## SrAg2Si2 (I4/mmm)
PBEsol results
logarithmic mean energy of the phonons that couple: 18.6 meV
product of λ and the phonons' mean square energy: 142 meV²

## InLi2 (Cmcm)
PBEsol results
logarithmic mean energy of the phonons that couple: 13.4 meV
London penetration depth without defects: 43 nm
coherence length without defects: 5017 nm
product of λ and the phonons' mean square energy: 193 meV²

## RhLi2Ge (F-43m)
PBEsol results
logarithmic mean energy of the phonons that couple: 14.9 meV
London penetration depth without defects: 35 nm
coherence length without defects: 1043 nm
product of λ and the phonons' mean square energy: 225 meV²

## Zr3Te2 (I4/mmm)
PBEsol results
logarithmic mean energy of the phonons that couple: 12.1 meV
product of λ and the phonons' mean square energy: 62 meV²

## ZrSiS (R-3m)
PBEsol results
logarithmic mean energy of the phonons that couple: 19.7 meV
London penetration depth without defects: 71 nm
coherence length without defects: 1303 nm
product of λ and the phonons' mean square energy: 291 meV²

## ThYLa2 (P4/mmm)
PBEsol results
logarithmic mean energy of the phonons that couple: 7.5 meV
London penetration depth without defects: 65 nm
coherence length without defects: 30 nm
spread of the superconducting gap over the Fermi surface: 16 %
product of λ and the phonons' mean square energy: 93 meV²

## AuRa (Fm-3m)
PBEsol results
logarithmic mean energy of the phonons that couple: 5.7 meV
product of λ and the phonons' mean square energy: 12 meV²

## CaLaTl2 (Fm-3m)
PBEsol results
logarithmic mean energy of the phonons that couple: 6.7 meV
London penetration depth without defects: 52 nm
coherence length without defects: 229 nm
spread of the superconducting gap over the Fermi surface: 12 %
product of λ and the phonons' mean square energy: 54 meV²

## AuLu2N2 (I4/mmm)
PBEsol results
logarithmic mean energy of the phonons that couple: 20.9 meV
product of λ and the phonons' mean square energy: 324 meV²

## AlCdZr3 (Cmmm)
PBEsol results
logarithmic mean energy of the phonons that couple: 14.1 meV
London penetration depth without defects: 85 nm
coherence length without defects: 165 nm
spread of the superconducting gap over the Fermi surface: 75 %
product of λ and the phonons' mean square energy: 156 meV²

## AlBaSi (P63/mmc)
PBEsol results
logarithmic mean energy of the phonons that couple: 14.1 meV
London penetration depth without defects: 71 nm
coherence length without defects: 195 nm
spread of the superconducting gap over the Fermi surface: 40 %
product of λ and the phonons' mean square energy: 183 meV²

## HgPdRa (P-62m)
PBEsol results
logarithmic mean energy of the phonons that couple: 6.2 meV
London penetration depth without defects: 67 nm
coherence length without defects: 2870 nm
product of λ and the phonons' mean square energy: 22 meV²

## AlB2-type NbB2 (P6/mmm)
PBEsol results
logarithmic mean energy of the phonons that couple: 33.0 meV
London penetration depth without defects: 30 nm
coherence length without defects: 80 nm
spread of the superconducting gap over the Fermi surface: 50 %
product of λ and the phonons' mean square energy: 1462 meV²

## SnPtMgLi (F-43m)
PBEsol results
logarithmic mean energy of the phonons that couple: 12.3 meV
product of λ and the phonons' mean square energy: 121 meV²

## Tc3Re (P63/mmc)
PBEsol results
logarithmic mean energy of the phonons that couple: 17.1 meV
London penetration depth without defects: 34 nm
coherence length without defects: 50 nm
spread of the superconducting gap over the Fermi surface: 46 %
product of λ and the phonons' mean square energy: 311 meV²

## NaCaAu4 (F-43m)
PBEsol results
logarithmic mean energy of the phonons that couple: 8.1 meV
product of λ and the phonons' mean square energy: 27 meV²

## ZnBeSc (Imma)
PBEsol results
logarithmic mean energy of the phonons that couple: 21.6 meV
London penetration depth without defects: 61 nm
coherence length without defects: 181 nm
spread of the superconducting gap over the Fermi surface: 58 %
product of λ and the phonons' mean square energy: 364 meV²

## Zn4Li5 (P-3m1)
PBEsol results
logarithmic mean energy of the phonons that couple: 16.2 meV
London penetration depth without defects: 35 nm
coherence length without defects: 1400 nm
product of λ and the phonons' mean square energy: 258 meV²

## Ti2Al3 (Fdd2)
PBEsol results
logarithmic mean energy of the phonons that couple: 22.5 meV
product of λ and the phonons' mean square energy: 175 meV²

## IrScSi2 (Pnma)
PBEsol results
logarithmic mean energy of the phonons that couple: 23.9 meV
product of λ and the phonons' mean square energy: 153 meV²

## ZnZr3 (Pm-3m)
PBEsol results
logarithmic mean energy of the phonons that couple: 14.0 meV
London penetration depth without defects: 62 nm
coherence length without defects: 395 nm
spread of the superconducting gap over the Fermi surface: 41 %
product of λ and the phonons' mean square energy: 121 meV²

## LuHfAu4 (P4/mmm)
PBEsol results
logarithmic mean energy of the phonons that couple: 9.6 meV
product of λ and the phonons' mean square energy: 23 meV²

## TlAs (R-3m)
PBEsol results
logarithmic mean energy of the phonons that couple: 5.5 meV
London penetration depth without defects: 43 nm
coherence length without defects: 184 nm
spread of the superconducting gap over the Fermi surface: 29 %
product of λ and the phonons' mean square energy: 79 meV²

## NbS (I41md)
PBEsol results
logarithmic mean energy of the phonons that couple: 22.7 meV
London penetration depth without defects: 51 nm
coherence length without defects: 78 nm
spread of the superconducting gap over the Fermi surface: 72 %
product of λ and the phonons' mean square energy: 488 meV²

## cubic NbBaO3
PBEsol results
logarithmic mean energy of the phonons that couple: 36.8 meV
product of λ and the phonons' mean square energy: 432 meV²

## CaSn (Cmcm)
PBEsol results
logarithmic mean energy of the phonons that couple: 11.3 meV
London penetration depth without defects: 75 nm
coherence length without defects: 2204 nm
product of λ and the phonons' mean square energy: 78 meV²

## AcMg2 (P63/mmc)
PBEsol results
logarithmic mean energy of the phonons that couple: 7.7 meV
London penetration depth without defects: 99 nm
coherence length without defects: 43 nm
spread of the superconducting gap over the Fermi surface: 22 %
product of λ and the phonons' mean square energy: 120 meV²

## Ag2Ra (Fd-3m)
PBEsol results
logarithmic mean energy of the phonons that couple: 5.7 meV
product of λ and the phonons' mean square energy: 14 meV²

## NiAs-type CoSb (P63/mmc)
PBEsol results
logarithmic mean energy of the phonons that couple: 16.2 meV
product of λ and the phonons' mean square energy: 96 meV²

## Ag2YLu (Fm-3m)
PBEsol results
logarithmic mean energy of the phonons that couple: 8.8 meV
product of λ and the phonons' mean square energy: 38 meV²

## Li2BaGe2 (I4/mmm)
PBEsol results
logarithmic mean energy of the phonons that couple: 8.8 meV
London penetration depth without defects: 60 nm
coherence length without defects: 313 nm
spread of the superconducting gap over the Fermi surface: 59 %
product of λ and the phonons' mean square energy: 164 meV²

## Au2Ag (I4/mmm)
PBEsol results
logarithmic mean energy of the phonons that couple: 9.9 meV
product of λ and the phonons' mean square energy: 21 meV²